First-principles data

Task: estimate the rev-vdW-DF2 result for Ru(CO)3 adsorbed on Ru/Si-terminated CsCl-type RuSi(110).
Answer: shortest bond from adsorbate Ru to surface Si 2.29 Å, shortest bond from adsorbate Ru to surface Ru 2.83 Å, shortest bond from adsorbate C to surface Ru 2.14 Å, longest Ru-C bond length within the adsorbate 2.04 Å and longest C-O bond length within the adsorbate 1.17 Å